Computed values

[r²SCAN+U (U by linear response)] goethite (iron(III) oxide-hydroxide): band gap calculated with r2SCAN+U using its own U and without V = 3.30 eV
[r²SCAN+U (U by linear response)] RbMnWBr6 in Pmma, #51, element: W: band gap calculated with r2SCAN+U using its own U and without V = 2.74 eV
[r²SCAN+U (U by linear response)] α-lithium ferrophosphate, element: Fe: band gap calculated with r2SCAN+U using its own U and without V = 5.51 eV
[r²SCAN+U (U by linear response)] FeB2O3F2 in P2/c, #13, element: Fe: band gap calculated with r2SCAN+U using its own U and without V = 5.68 eV